When the reaction O-Mg(C5H5)* + H2O2 → O-Mg(OOH)* + CpH (co-reactant's ligand exchange; following O-H* + MgCp2 → O-Mg(C5H5)* + CpH; the grafted Mg is bonded to one O and one OH of the surface) on α-cristobalite SiO2(101) with 4.9 single silanols per nm² (1.63 nm² cell) is calculated with transition-state theory on HSE06-D3(BJ)//r2SCAN+rVV10 with a ωB97M-V cluster correction (remark: r2SCAN+rVV10 missed its lab check on barriers; a lower path may exist; the products lie above the transition state), the log10 of the first-order rate constant in s⁻¹ for barrier crossing from the adsorbed state at 400 °C is 9.3.